DFT results

Bi2CsF7 [Cmmm]
functional: DFT (r2SCAN)
atomic volume: 19.6 Å^3/atom

NaPoSSe [F222]
functional: PET-MAD-S 1.6 (machine-learned potential)
atomic volume: 25.5 Å^3/atom